Calculated properties

| Formula | System | Functional | Wiberg bond order between the central Ge and the leaving Ge | IAO partial charge of the central Ge [e] | IAO atomic charge on the departing Ge atom [e] |
|---|---|---|---|---|---|
| intermediate in the aqueous oxidation of the Ge-Ge bond of GeH(OH)2-GeH3 (a cluster model of germanium) by H2O2 with NH3 | 3 further explicit waters, etchant at 1 mol/L, its parts already together, multistep oxidation; at this point: adduct | ωB97M-V/SMD//B3LYP-D4 | 0.91 | 1.03 | 0.22 |